{"formula": "HgZn3Se4", "sg": "R3m", "xc": "HSE06", "wavenumber of the lowest-lying optical phonon at the Brillouin zone centre (negative if imaginary) [1/cm]": 27.88}